Calculated properties

- orthorhombic SnGaZn2Cu4La2 [C222]: r²SCAN (remark: without LO-TO splitting) top optical phonon 209 cm⁻¹
- monoclinic Li3Fr2I2Br3 [C2/m]: r²SCAN lowest optical phonon at the zone centre (negative if imaginary) -118.0 cm⁻¹, mean electronic relative permittivity 2.937, long-wavelength refractive index (mean over directions) 1.714
- orthorhombic Sn2CuAuNi4 [Amm2]: GGA-PBEsol volume 14 Å³ per atom
- rhombohedral MoLu3O6 [R-3]: PET-OMat-S (machine-learned potential) lowest optical phonon at the zone centre (negative if imaginary) 89.79 cm⁻¹
- trigonal LuMg2As2 [P-3m1]: GGA-PBEsol bulk modulus 69 GPa
- orthorhombic Pd2MgCa2 [Immm], (001)-plane biaxial strain: +1.6%: HSEsol volume 23 Å³ per atom
- Pt4Rh6LiAu [I4/mmm]: MACE-MPA-0 (machine-learned potential) volume 15 Å³ per atom
- MgCdTe2 [P-4m2], +1.5% biaxial strain in the (001) plane: GGA-PBEsol energy relative to the unstrained cell 1.610 meV/atom, mean in-plane stress, positive in tension 0.532 GPa